transition-state theory on rev-vdW-DF2//r²SCAN+rVV10 gives the reaction O-H* + Hf(NMe2)4 → O-Hf(NMe2)3* + HNMe2 (Hf(NMe2)4 = tetrakis(dimethylamido)hafnium) at a full inhibitor layer of benzotriazole (bound by benzotriazole + OH* → C6H4N3* + H2O; 4.2 per nm²) on amorphous HfO2 with 6.7 OH per nm² (1.19 nm² cell, gas at 10 Pa) (remark: not checked against measurements; a higher saddle may lie on the way; a surface atom is drawn up, over an unknown barrier; an unconfirmed saddle; one patch of a glass that a learned potential made; with estimated vibrations) a log10 of the forward rate constant from the adsorbed state (s⁻¹) at 250 °C of -21.2.